First-principles data

AcNaP2S6 (space group P-1) by DFT (r2SCAN) => computed band gap 3.26 eV
Ca2BN2Br (space group R-3m) by hybrid DFT (HSE06) => computed band gap 4.17 eV